Compound, Space group, Functional, Result
HfPd5Ag2, I4/mmm, DFT (r2SCAN), Hf 5d contribution to N(E_F) in states per eV per Hf atom 0.50; Pd 4d contribution to N(E_F) in states per eV per Pd atom 0.16; Ag 4d contribution to N(E_F) in states per eV per Ag atom 0.064
Y4BTe3, "Cmmm, orthorhombic", r2SCAN+rVV10, Y 4d contribution to N(E_F) in states per eV per Y atom 0.47; B 2p contribution to N(E_F) in states per eV per B atom 0.15; Te 5s contribution to N(E_F) in states per eV per Te atom 0.002; Te 5p contribution to N(E_F) in states per eV per Te atom 0.060
Pd4CuBi, C2/m, DFT (r2SCAN), Pd 4d contribution to N(E_F) in states per eV per Pd atom 0.30; Cu 3d contribution to N(E_F) in states per eV per Cu atom 0.15; Bi 6s contribution to N(E_F) in states per eV per Bi atom 0.086; Bi 6p contribution to N(E_F) in states per eV per Bi atom 0.41
ZrCoB4, Pbam, DFT (r2SCAN), Zr 4d contribution to N(E_F) in states per eV per Zr atom 0.40; Co 3d contribution to N(E_F) in states per eV per Co atom 0.94; B 2p contribution to N(E_F) in states per eV per B atom 0.11
Pd5Zn3, Cmmm, DFT (r2SCAN), Pd 4d contribution to N(E_F) in states per eV per Pd atom 0.23; Zn 3d contribution to N(E_F) in states per eV per Zn atom 0.008
Mg4AgIn7, C2/m, DFT (r2SCAN), Ag 4d contribution to N(E_F) in states per eV per Ag atom 0.053; In 5s contribution to N(E_F) in states per eV per In atom 0.13; In 5p contribution to N(E_F) in states per eV per In atom 0.36
Cu6OF11, "P1, triclinic", DFT (r2SCAN), Cu 3d contribution to N(E_F) in states per eV per Cu atom 0.12; O 2p contribution to N(E_F) in states per eV per O atom 0.11; F 2p contribution to N(E_F) in states per eV per F atom 0.020
Hf-Nb-Fe compound Hf3NbFe8, "R3m, rhombohedral", DFT (r2SCAN), Hf 5d contribution to N(E_F) in states per eV per Hf atom 0.43; Nb 4d contribution to N(E_F) in states per eV per Nb atom 0.92; Fe 3d contribution to N(E_F) in states per eV per Fe atom 0.43
Tb2Ni5C3, P4/mbm, DFT (r2SCAN), Tb 5d contribution to N(E_F) in states per eV per Tb atom 0.19; Ni 3d contribution to N(E_F) in states per eV per Ni atom 0.31; C 2p contribution to N(E_F) in states per eV per C atom 0.15
Tm-Mn-Sn compound TmMn6Sn6, "P6/mmm, hexagonal", DFT (r2SCAN), Tm 5d contribution to N(E_F) in states per eV per Tm atom 0.53; Mn 3d contribution to N(E_F) in states per eV per Mn atom 0.66; Sn 5s contribution to N(E_F) in states per eV per Sn atom 0.024; Sn 5p contribution to N(E_F) in states per eV per Sn atom 0.25
Hf-In-Al compound Hf15In4Al, "P4/mmm, tetragonal", DFT (r2SCAN), Hf 5d contribution to N(E_F) in states per eV per Hf atom 0.78; In 5s contribution to N(E_F) in states per eV per In atom 0.017; In 5p contribution to N(E_F) in states per eV per In atom 0.22; Al 3p contribution to N(E_F) in states per eV per Al atom 0.22
calcium zinc germanide Ca2Zn3Ge, "Pmc21, orthorhombic", DFT (r2SCAN), Ca 3d contribution to N(E_F) in states per eV per Ca atom 0.40; Zn 3d contribution to N(E_F) in states per eV per Zn atom 0.006; Ge 4s contribution to N(E_F) in states per eV per Ge atom 0.017; Ge 4p contribution to N(E_F) in states per eV per Ge atom 0.22
La4SbTe3, "Cmmm, orthorhombic", r2SCAN+rVV10, La 5d contribution to N(E_F) in states per eV per La atom 0.77; La 4f contribution to N(E_F) in states per eV per La atom 0.17; Sb 5s contribution to N(E_F) in states per eV per Sb atom 0.003; Sb 5p contribution to N(E_F) in states per eV per Sb atom 0.082; Te 5s contribution to N(E_F) in states per eV per Te atom 0.003; Te 5p contribution to N(E_F) in states per eV per Te atom 0.064
Pt-Zn-Ga compound Pt5Zn4Ga, "P4/mmm, tetragonal", DFT (r2SCAN), Pt 5d contribution to N(E_F) in states per eV per Pt atom 0.18; Zn 3d contribution to N(E_F) in states per eV per Zn atom 0.008; Ga 4s contribution to N(E_F) in states per eV per Ga atom 0.032; Ga 4p contribution to N(E_F) in states per eV per Ga atom 0.21
tantalum molybdenum carbide TaMoC, "P3m1, trigonal", DFT (r2SCAN), Ta 5d contribution to N(E_F) in states per eV per Ta atom 0.38; Mo 4d contribution to N(E_F) in states per eV per Mo atom 0.57; C 2p contribution to N(E_F) in states per eV per C atom 0.058
niobium palladium selenide NbPdSe5, "Cmcm, orthorhombic", r2SCAN+rVV10, Pd 4d contribution to N(E_F) in states per eV per Pd atom 0.13; Nb 4d contribution to N(E_F) in states per eV per Nb atom 0.091; Se 4p contribution to N(E_F) in states per eV per Se atom 0.23
Y-Zr-Zn compound YZr2Zn2, "Cmcm, orthorhombic", DFT (r2SCAN), Y 4d contribution to N(E_F) in states per eV per Y atom 0.84; Zr 4d contribution to N(E_F) in states per eV per Zr atom 0.99; Zn 3d contribution to N(E_F) in states per eV per Zn atom 0.014
molybdenum platinum gallium nitride Mo3PtGaN, "P213, cubic", DFT (r2SCAN), Mo 4d contribution to N(E_F) in states per eV per Mo atom 0.93; Pt 5d contribution to N(E_F) in states per eV per Pt atom 0.29; Ga 4s contribution to N(E_F) in states per eV per Ga atom 0.023; Ga 4p contribution to N(E_F) in states per eV per Ga atom 0.13; N 2p contribution to N(E_F) in states per eV per N atom 0.096
niobium chromium gallium carbide Nb4Cr2Ga3C3, "C2/c, monoclinic", DFT (r2SCAN), Nb 4d contribution to N(E_F) in states per eV per Nb atom 0.43; Cr 3d contribution to N(E_F) in states per eV per Cr atom 0.67; Ga 4s contribution to N(E_F) in states per eV per Ga atom 0.020; Ga 4p contribution to N(E_F) in states per eV per Ga atom 0.094; C 2p contribution to N(E_F) in states per eV per C atom 0.063
Pd14AuIn, Amm2, DFT (r2SCAN), Pd 4d contribution to N(E_F) in states per eV per Pd atom 1.20; Au 5d contribution to N(E_F) in states per eV per Au atom 0.22; In 5s contribution to N(E_F) in states per eV per In atom 0.10; In 5p contribution to N(E_F) in states per eV per In atom 0.18
Ba-Mg-Ag compound BaMg2Ag3, "Cmcm, orthorhombic", DFT (r2SCAN), Ba 5d contribution to N(E_F) in states per eV per Ba atom 0.96; Ag 4d contribution to N(E_F) in states per eV per Ag atom 0.029
Ca2La2Rh, P4/mmm, DFT (r2SCAN), Ca 3d contribution to N(E_F) in states per eV per Ca atom 0.45; La 5d contribution to N(E_F) in states per eV per La atom 1.11; La 4f contribution to N(E_F) in states per eV per La atom 0.088; Rh 4d contribution to N(E_F) in states per eV per Rh atom 0.14
FePt3, P63/mmc, DFT (r2SCAN), Fe 3d contribution to N(E_F) in states per eV per Fe atom 0.47; Pt 5d contribution to N(E_F) in states per eV per Pt atom 0.50
Mo4Cr5, I4/mmm, DFT (r2SCAN), Mo 4d contribution to N(E_F) in states per eV per Mo atom 0.22; Cr 3d contribution to N(E_F) in states per eV per Cr atom 0.21